YScAl2N4 (P2/m)
functional: PBE
remark: doubtful: it includes the strain energy of another functional's geometry
E$_{f}$: -1.39 eV/atom

manganese cobalt nickel boride (MnCoNi$_{2}$B$_{2}$) (#42)
functional: r²SCAN
remark: doubtful: it includes the strain energy of another functional's geometry
E$_{f}$: -0.25 eV/atom

SiPb (#119)
functional: SevenNet-l3i5 (machine-learned potential)
E$_{f}$: 0.62 eV/atom

intermetallic Fe$_{7}$Co (#229)
functional: MACE-MPA-0 (machine-learned potential)
E$_{f}$: -0.01 eV/atom